AM05 predicts that BaCoO2 [Cmme] (+1.5% biaxial strain in the (010) plane) has a density of states within about 0.4 eV of the Fermi level of 0.914 states/eV per atom and a largest spin moment on one atom of 2.065 μB. MVS predicts that arsenic monoselenide [Cmc2_1, No. 36] (P = 4.5 GPa) has a density of states within about 0.4 eV of the Fermi level of 0.272 states/eV per atom. r²SCAN predicts that Hf4MoSi3 [I4/mcm, No. 140] (+1.6% isotropic strain within the (110) plane) has a density of states within about 0.4 eV of the Fermi level of 0.497 states/eV per atom and a mean in-plane stress, positive in tension of 5.438 GPa. r²SCAN predicts that MgCdSc3Ag [I4/mmm] has a density of states within about 0.4 eV of the Fermi level of 0.871 states/eV per atom. GFN1-xTB (tight binding) predicts that SnGe3Si10 [R3m, No. 160] (-2% isotropic strain within the (0001) plane) has a density of states within about 0.4 eV of the Fermi level of 0.122 states/eV per atom. r²SCAN predicts that Hg5Sn2S7 [C2/m] (at 2 GPa) has a density of states within about 0.4 eV of the Fermi level of 0.235 states/eV per atom. GGA-PBEsol gives MgVN2 [R-3m, No. 166] (opposite spins on successive (0001) layers) a density of states within about 0.4 eV of the Fermi level of 0.466 states/eV per atom, a largest spin moment on one atom of 0.241 μB and an energy relative to the ferromagnetic start of -0.06 meV per V atom. r2SCAN+rVV10 predicts that W3ZrS6Te2 [Imm2, No. 44] has a density of states within about 0.4 eV of the Fermi level of 0.372 states/eV per atom. r2SCAN+rVV10 predicts that Ti3C2Si [P6_3/mmc, No. 194] has a density of states within about 0.4 eV of the Fermi level of 0.299 states/eV per atom. r²SCAN gives NbMnNi2 [I4/mmm, No. 139] (parallel spins) a density of states within about 0.4 eV of the Fermi level of 0.661 states/eV per atom, a spin polarisation near the Fermi level of -48.24 % and a largest spin moment on one atom of 2.982 μB. r2SCAN+SOC gives Pd3Ni3Ag2AuSn6 [R3, No. 146] (-2% isotropic strain within the (10-10) plane) a density of states within about 0.4 eV of the Fermi level of 0.333 states/eV per atom. r²SCAN predicts that U2Co3Si [P6_3/mmc, No. 194] (+3.6% isotropic strain within the (0001) plane) has a density of states within about 0.4 eV of the Fermi level of 1.005 states/eV per atom, a spin polarisation near the Fermi level of 23.36 % and a largest spin moment on one atom of 1.180 μB.